Calculated properties

1. C₁₆H₁₂N₂S (space group #2): r2SCAN+rVV10 nearest-neighbour C–H distance 1.08 Å, nearest-neighbour C–N distance 1.15 Å, NN C–C separation 1.38 Å, nearest-neighbour C–S distance 1.76 Å
2. RbBaScSi3O9 (space group P21/c): r2SCAN nearest-neighbour Si–O distance 1.59 Å, nearest-neighbour Sc–O distance 2.05 Å, nearest-neighbour Ba–O distance 2.65 Å, nearest-neighbour Rb–O distance 2.98 Å
3. lanthanum dialuminide (space group #74): r2SCAN NN Al–Al separation 2.70 Å, nearest-neighbour La–Al distance 3.25 Å
4. PbGaO2Cl (space group P21/m): r2SCAN+rVV10 nearest-neighbour Ga–O distance 1.87 Å, nearest-neighbour Ga–Cl distance 2.24 Å, nearest-neighbour Pb–O distance 2.31 Å
5. PbCrSn₂Cl₈ (space group #2): r2SCAN+U+rVV10 nearest-neighbour Cr–Cl distance 2.42 Å, nearest-neighbour Sn–Cl distance 2.58 Å, nearest-neighbour Pb–Cl distance 2.82 Å
6. CeCu₅Sn (space group #62): r2SCAN NN Cu–Cu separation 2.49 Å, nearest-neighbour Cu–Sn distance 2.67 Å, nearest-neighbour Ce–Cu distance 2.89 Å
7. Rb₂ZnSeS (space group #11): r2SCAN+rVV10 nearest-neighbour Zn–S distance 2.17 Å, nearest-neighbour Zn–Se distance 2.46 Å, nearest-neighbour Rb–S distance 3.19 Å
8. Cs₃PtO₄ (space group #139): r2SCAN nearest-neighbour Pt–O distance 1.89 Å, nearest-neighbour Cs–O distance 2.96 Å
9. La₃IrC₄ (space group #12): r2SCAN NN C–C separation 1.33 Å, nearest-neighbour Ir–C distance 1.96 Å, nearest-neighbour La–C distance 2.58 Å
10. SrMg₂Pd₂ (space group #139): r2SCAN nearest-neighbour Mg–Pd distance 2.61 Å, nearest-neighbour Sr–Pd distance 3.38 Å
11. Pd2IrTe6 (space group C2/m): r2SCAN+rVV10 nearest-neighbour Ir–Te distance 2.64 Å, nearest-neighbour Pd–Te distance 2.67 Å
12. CsRa₂Cr₂F₁₁ (space group #139): r2SCAN+U nearest-neighbour Cr–F distance 1.91 Å, nearest-neighbour Ra–F distance 2.84 Å, nearest-neighbour Cs–F distance 3.16 Å